DFT results

We ran r2SCAN+rVV10 on a small hole polaron in ScSiTe$_{3}$ in P-31m, No. 162 (remark: no self-trapped carrier was found) and found that its trapping energy is 0.00 eV.
When the (001) surface of LiSr2ReN4 in P21/m (ending in Sr over N, from the bulk band edges) is calculated with hybrid DFT (HSE06), the ionization potential is 3.59 eV.